crystal	space group	method	remark	result	expt.
triclinic C<sub>3</sub>H<sub>9</sub>Li<sub>2</sub>NO<sub>7</sub>S	P-1, No. 2	r2SCAN+rVV10	-	energy above the convex hull 60 meV atom⁻¹; E<sub>coh</sub> 4.34 eV/atom; ρ<sub>calc</sub> 1.80 g/cc	-
cubic LiCe(BH<sub>4</sub>)<sub>3</sub>Cl	I-43m, No. 217	r2SCAN	-	formation enthalpy -0.5 eV/atom	-
monoclinic C<sub>8</sub>H<sub>8</sub>Br<sub>2</sub>N<sub>2</sub>O<sub>3</sub>	Cc, No. 9	HSE06	-	theoretical minimum direct band gap 3.89 eV; bandgap calculated with spin–orbit coupling (SOC) 3.84 eV	-
monoclinic Y<sub>8</sub>Ni<sub>2</sub>Pd	C2/m, No. 12	r2SCAN	-	formation enthalpy -0.3 eV/atom	-
filled skutterudite NdOs<sub>4</sub>As<sub>12</sub>	-	r2SCAN	metallic, and in good metals electrons carry most of the heat	B/G 1.63; v<sub>l</sub> 5.25 km s⁻¹; v<sub>t</sub> 3.05 km s⁻¹; Debye sound velocity v<sub>D</sub> 3.38 km s⁻¹; Debye temperature (Θ<sub>D</sub>) 381 K; glass limit of κ<sub>lat</sub> 0.90 W/m-K	Debye temperature = 350 K (filled skutterudite, single crystal, calorimetric, Debye plus Einstein term fit)
Ca2Rh5AgSi2	P4/mbm	r2SCAN	-	spectral width of the hyperbolic regime 0.00 eV; average imaginary part of the interband relative permittivity (800–2500 nm) 26	-
Rb3SI	Pnma	r2SCAN+rVV10	-	mean atoms-in-molecules (AIM) basin volume for Rb 31.2 Å^3; mean atoms-in-molecules (AIM) basin volume for S 46.9 Å^3; mean atoms-in-molecules (AIM) basin volume for I 62.0 Å^3	-
orthorhombic Mn<sub>3</sub>Ni<sub>2</sub>RhP<sub>3</sub>	Amm2, No. 38	r2SCAN	-	formation enthalpy -0.7 eV/atom	-